amorphous SiO2 with 4.1×10¹⁴ OH/cm², dimethylbis(methylcyclopentadienyl)hafnium adsorbed on a full inhibitor layer of bis(dimethylamino)dimethylsilane (bound by SiMe2(NMe2)2 + H* → SiC4H12N* + C2H7N; 2.1 per nm²), 1.45 nm² cell by r2SCAN+rVV10 (remark: one patch of a glass that a learned potential made; the slab has a lower form) -> shortest distance from the molecule's C to an inhibitor's H 2.47 Å, height of the precursor's Hf above the undisturbed layer's top heavy atom 1.7 Å, net Bader charge of the adsorbed molecule 0.00 e